First-principles data

We ran r²SCAN+D3(BJ) on neutral v_Se in Ag3VSe4 in P-43m (supercell size: 32 atoms, reference: pure elements) and found that its defect formation energy is 1.62 eV.
When neutral V_Zr in ZrTi4Fe5 in P4/mmm (supercell size: 40 atoms, reference: pure elements) is calculated with r²SCAN (remark: doubtful), the defect formation energy is 3.26 eV.